Calculated properties

Calculations on a surface Co atom (bonded to 9 Co, and to N of the adsorbate; level with the adsorbate-free surface's top heavy atom; one of 2 alike) beside reacted NF3 (split into N (on Co) and 3 × F (on Co)) on pristine cobalt (0001) substrate (surface coverage 1.19 nm⁻²) with PBEsol ΔSCF on r2SCAN+rVV10 geometries (remark: its lab check passed, but had no case like this; other products may be lower; about the mean of a spin-split line) yield a ΔBE(Co 2p3/2) vs. the substrate peak of 0.17 eV. With RPBE on rescaled r2SCAN geometries (VASP), we obtain for nickel replacing aluminum at the intrinsic stacking fault on the (111) plane in Al (space group Fm-3m, cubic) (remark: not checked against measurements) an E_seg at the site nearest the fault plane, negative for binding of 0.070 eV and a minimum segregation energy among sites near the fault, negative if attractive of -0.046 eV. With transition-state theory on r2SCAN+rVV10 (no better than guessing on published processes), we obtain for the initial uptake of MoOCl4 with no inhibitor on bare WC(0001), ending in W versus amorphous SiO2 with 4.1 OH per nm² (precursor at 10 Pa) (remark: this method missed its lab check on sticking probabilities; first steps on ideal surfaces, not a film's selectivity; one patch of a glass that a learned potential made; the slab has a lower form; this approach missed its lab check on selectivity; uptake on WC(0001) may be too high) a log10 of the uptake rate on WC(0001) over that on SiO2 at 250 °C of 1.2, a log10 of the uptake rate on WC(0001) over that on SiO2 at 400 °C of 1.8 and a log10 of the uptake rate on WC(0001) over that on SiO2 at 550 °C of 2.3. With scalar-relativistic r2SCAN, we obtain for the O + K system (two neutral atoms in free space) (minimum-energy electronic state among those found) a highest occupied orbital eigenvalue ε_H at 0.1 Å of -2.91 eV, a highest occupied orbital eigenvalue ε_H at 0.125 Å of -2.23 eV, a highest occupied orbital eigenvalue ε_H at 0.15 Å of -1.98 eV, a highest occupied orbital eigenvalue ε_H at 0.2 Å of -2.11 eV, a highest occupied orbital eigenvalue ε_H at 0.25 Å of -2.42 eV and a highest occupied orbital eigenvalue ε_H at 0.3 Å of -2.52 eV.